Calculated properties

According to r2SCAN ΔSCF, a Zn atom (with a share of the trapped electrons; neighbours O at 1.97, 2.02 and 2.07 Å; nearest metal Zn at 2.38 Å; 2.65 Å from the defect) at interstitial H (charge -1; as a hydroxyl; nearest metals Zn at 2.5 Å, Ga at 2.7 Å, Zn at 2.7 Å, In at 2.8 Å and Zn at 2.8 Å) in amorphous InGaZnO4 (remark: not checked against measurements; a learned potential made the glass; metals trap two of the electrons, and in HSE06 such forms are almost never as stable as charge +1; includes a lasting rearrangement of the glass; without the cell's charged background, about 0.2 eV higher per unit of positive charge) has a core-electron binding energy shift ΔCEBE of Zn 2p from the Zn mean in the defect-free film of 0.18 eV.